Simulation summary

Task: estimate the ωB97M-V/SMD//B3LYP-D4 result for the aqueous cleavage of the Si-N bond of SiF-NH at a corner of the cage Si4(NH)6, whose other corners bear H (a cluster model of silicon nitride) by OH⁻ (3 further explicit waters, etchant at 1 mol/L, associative path) (remark: this method missed its lab check).
Answer: electronic energy of the product complex relative to the separated reactants -178.2 kJ/mol

Task: estimate the ωB97M-V/SMD//B3LYP-D4 result for the Si-O bond-breaking step for hydrogen silsesquioxane (cluster model SiH(OSiH3)2-OSiH3) reacting with HF in water (3 added explicit waters, c(etchant) = 1 mol/L, along the associative path) (remark: this method missed its lab check).
Answer: electronic energy of the product complex relative to the separated reactants -35.7 kJ/mol

Q: What does ωB97M-V/SMD//B3LYP-D4 give for the splitting of Si(OH)2F-OSi(OH)3 (model cluster for SiO2) at its Si–O bond by aqueous HF with two etchant molecules taking part (explicit solvation by 3 extra waters, 1 molar etchant in preassociated form, associative channel) (remark: this method missed its lab check)?
A: The electronic energy of the product complex relative to the separated reactants is -81.3 kJ/mol.

Q: What does ωB97M-V/SMD//B3LYP-D4 give for H2PO4⁻-mediated hydrolysis of the Si–O linkage in the SiO2 model compound Si(OSiH3)(OH)2-OSiH3 under aqueous conditions (3 added explicit waters, c(etchant) = 1 mol/L, along the associative path) (remark: this method missed its lab check)?
A: The electronic energy of the product complex relative to the separated reactants is -38.5 kJ/mol.